monoclinic Tl2MnSiS4 [C2/c, no. 15] by r2SCAN+rVV10 → sulfur 3p occupation number per atom 4.7, DOS-weighted average of E − E_VBM over occupied S 3p states -2.65 eV
monoclinic Sr3IrO6 [P21/c, no. 14] by r²SCAN → bulk elastic modulus 115 GPa
NaEu3Ti4O12 [Pm] by r²SCAN → Eu 5d partial density of states at the Fermi level per eV per Eu atom 0.026, Eu 4f partial density of states at the Fermi level per eV per Eu atom 4.39, Ti 3d partial density of states at the Fermi level per eV per Ti atom 0.10, O 2p partial density of states at the Fermi level per eV per O atom 0.031
cobalt ludwigite (Co3O2(BO3)) by r2SCAN+U → VBM offset between the two spin channels 0.23 eV, E_CBM(opposite spin) − E_CBM 0.19 eV